Simulation summary

Calculations on Ti2FeIr2CuGa2 in I-4 with PET-OMat-S (machine-learned potential) yield an E_f of -0.54 eV per atom. With SevenNet-0 (machine-learned potential), we obtain for monoclinic Pt2Cu3Au3 in #6 (43% unlike-species pairs, Pm ordering) a θD from the mean sound velocity of 173.3 K. Calculations on TiTa4Fe5 in P4/mmm with LDA yield a N(E) within ~0.2 eV of EF of 0.802 states/eV per atom, a DOS spin polarization near EF of 67.53 % and a largest local magnetic moment (spin contribution) of 1.021 μB. Calculations on triclinic CaNbVO6 in #2 (67% unlike-species pairs, P-1 ordering) with PBEsol (remark: doubtful: it relaxed to a cell whose proportions differ from the given one's by over 8%) yield a cell volume per atom of 12.8 A^3/atom.